Calculated properties

Formula  Space group  Functional  Shear modulus [GPa]  Young's modulus [GPa]  observed
rhombohedral Na2Sr7O8  R-3m, No. 166  r²SCAN+rVV10  40  103  -
rhombohedral LiTiB3  R-3m, No. 166  r2SCAN meta-GGA  69  161  -
Cu2BeSiTe4  Pc  r²SCAN+rVV10  33  84  -
tetragonal Fe4Co  I4/mmm, No. 139  r2SCAN meta-GGA  93  240  -
MnP-type nickel monosilicide  -  r2SCAN meta-GGA  92  236  NiSi (Pnma): Young's modulus = 132 GPa (average for polycrystalline thin film)
Ni5SiBi  I4/mmm  r2SCAN meta-GGA  68  175  -
TiB2  I41/amd  DFT (PBEsol)  278  622  TiB2 (P6/mmm): shear modulus = 263 GPa; TiB2 (hexagonal, P6/mmm): Young's modulus = 530 GPa
monoclinic LuScC  C2/m, No. 12  r2SCAN meta-GGA  45  113  -
Cd4Zn12S15  I-43m  r²SCAN+rVV10  31  81  -
tetragonal zircon BiVO4  I41/amd  r²SCAN+U  38  103  -
trigonal Pt4Ag4Ga  P-3m1, No. 164  r2SCAN meta-GGA  47  129  -
hexagonal Zr7MoB16  P6/mmm, No. 191  r2SCAN meta-GGA  224  518  -
rhombohedral Ba3In4O9  R32, No. 155  r2SCAN meta-GGA  48  127  -
triclinic Al3CrVSiO12  P-1, No. 2  r2SCAN meta-GGA  61  155  -
tetragonal AuO2 (gold dioxide)  P4_2/mnm, No. 136  r²SCAN+rVV10  54  149  -
orthorhombic K2ZrO3 (potassium zirconate)  Pnma, No. 62  r2SCAN meta-GGA  25  64  -
hexagonal Ni3SiBi2  P6_3/mmc, No. 194  r2SCAN meta-GGA  26  68  -
Lu2TaC2Sb  P63/mmc  r2SCAN meta-GGA  92  228  -
tetragonal Ca5Pt3  I4/mcm, No. 140  r2SCAN meta-GGA  20  54  -
monoclinic GeSb2O7  C2/c, No. 15  r2SCAN meta-GGA  104  258  -
monoclinic Sm2RhCu  P2_1/m, No. 11  r2SCAN meta-GGA  24  65  -
orthorhombic BaZr2Si2O  Pmmn, No. 59  r2SCAN meta-GGA  60  151  -
tetragonal SiB39P40  P-4, No. 81  r²SCAN+rVV10  148  344  -
cubic Mg3HgTe4  P-43m, No. 215  r²SCAN+rVV10  13  35  -